Q: What does vdW-DF-cx give for C substituting for N (next to 1 Ge and 3 Si) in ZrGe2Si3N8 [Imm2] (1 in 16)?
A: The total spin magnetic moment of the cell is 0.970 μ_B and the largest single-site spin moment (m_max) is 0.436 μ_B.

Q: What does N12 give for the V_Sn× defect in thallium manganese tin telluride Tl2MnSnTe4 [No. 121] (32 atoms/cell) (remark: not the ground state)?
A: The total spin magnetic moment of the cell is 16 μ_B and the largest single-site spin moment (m_max) is 4.001 μ_B.